When Mo2NiSi2 in C2/m is calculated with PET-OMat-S (machine-learned potential), the energy of formation is -0.35 eV/atom.
When GaRh2Mn in I4/mmm is calculated with MACE-MPA-0 (machine-learned potential), the energy of formation is -0.56 eV/atom.
We ran PET-OMat-S (machine-learned potential) on SnNb2Ti in P4_2/mmc and found that its energy of formation is -0.21 eV/atom.
We ran r2SCAN+rVV10 on In3AlCd2O8 in R-3m and found that its energy of formation is -1.97 eV/atom.
We ran WC on Al2Co4MoTa in P4/mmm (remark: doubtful: it includes the strain energy of another functional's geometry) and found that its energy of formation is -0.35 eV/atom.
We ran r²SCAN on CoFe5MnGe in P2/m (32% unlike-species pairs, P2/m ordering) and found that its energy of formation is -0.09 eV/atom.
When Zn2SiSe4 in Fd-3m is calculated with WC, the energy of formation is -0.34 eV/atom.
When Ti6ZrC2N5 in Cm is calculated with r²SCAN, the energy of formation is -1.72 eV/atom.
When In5AuS4Se4 in P-42m is calculated with PBEsol, the energy of formation is -0.45 eV/atom.
We ran r2SCAN+SOC on o-MAX AlMo2TiC2 and found that its energy of formation is -0.56 eV/atom.
When CoW2Ta in Fm-3m is calculated with PET-OMat-S (machine-learned potential) (remark: not the ground state), the energy of formation is 0.25 eV/atom.
We ran rSCAN on FeHfGe in P6_3/mmc (remark: doubtful: it includes the strain energy of another functional's geometry) and found that its energy of formation is -0.31 eV/atom.
When Al3CuAg4 in P2/m is calculated with HSE06, the energy of formation is -0.04 eV/atom.
We ran r²SCAN on Cu3CoMg4 in P4/mmm and found that its energy of formation is 0.01 eV/atom.
We ran PBEsol on ZnIr3V2 in P4/mmm and found that its energy of formation is -0.42 eV/atom.
When SnSi4C5 in P3m1 is calculated with RPA@r2SCAN, the energy of formation is -0.04 eV/atom.